Task: estimate the HSE06 result for As4 Be2 Ca3 Cu2 (P-3m1) (remark: doubtful).
Answer: computed band gap 0.41 eV

Task: estimate the PET-MAD-S 1.6 (machine-learned potential) result for Ag8 Au2 In1 Sb1 (C2/m) (at 5 GPa).
Answer: cell volume per atom 17.6 Å³ per atom

Task: estimate the r²SCAN+SOC result for Ge1 S1 Y1 (P4/nmm).
Answer: cell volume per atom 20.9 Å³ per atom

Q: What does HSE06 give for Pb5 S4 Te1 (R-3m) (-1% biaxial strain in the (11-20) plane)?
A: The cell volume per atom is 27.7 Å³ per atom.

Q: What does PBEsol give for P1 Sc1 Ti1 (P4/nmm)?
A: The enthalpy of formation is -1.23 eV/atom.

Task: estimate the r²SCAN result for Co1 Gd3 Sn1 (Pm-3m).
Answer: net magnetic moment μ 4.49 μ_B/atom

Task: estimate the r²SCAN result for VWCN (Pmn21).
Answer: enthalpy of formation -0.69 eV/atom

Task: estimate the LDA result for Ba3 Ca1 Te4 (Cmmm) (-1% biaxial strain in the (001) plane).
Answer: strain energy per atom 1.796 meV per atom and average in-plane stress (σ_xx + σ_yy)/2 (tensile > 0) -0.713 GPa